DFT results

[r²SCAN+U] CrGaMgO4 (P4122): shear modulus = 100 GPa, Young's modulus = 256 GPa
[r²SCAN+rVV10] BiTlPo2 (R-3m): shear modulus = 19 GPa, Young's modulus = 48 GPa
[r2SCAN] Hf2CI2 (P-3m1): shear modulus = 27 GPa, Young's modulus = 65 GPa
[r2SCAN] Ag2SiTe3 (Cc): shear modulus = 14 GPa, Young's modulus = 38 GPa
[r2SCAN] Sc9ZnN10 (P4/m): shear modulus = 141 GPa, Young's modulus = 344 GPa
[r²SCAN+rVV10] zircon-type VScO4 (I41/amd): shear modulus = 50 GPa, Young's modulus = 138 GPa
[PBEsol] Heusler ScPd2Sn (Fm-3m): shear modulus = 38 GPa, Young's modulus = 105 GPa
[r2SCAN] BiInP2S6 (R3): shear modulus = 5 GPa, Young's modulus = 14 GPa